According to r²SCAN, InAg5 [P-62m, no. 189] has a mean atomic volume of 17.9 A^3/atom.

At the GGA-PBEsol level, Ag3Pd2 [R-3m, no. 166] shows a lowest ω_opt(Γ) (< 0 if imaginary) of 49.59 cm^-1.

At the GGA-PBEsol level, CuCoW [Imm2, no. 44] shows a polycrystalline shear wave velocity of 2.694 km s⁻¹ and a Θ_D (elastic) of 390.3 K.

According to PET-OMat-S (machine-learned potential), In2Ru2LaB [P4/mmm, no. 123] has a mean atomic volume of 19.0 A^3/atom.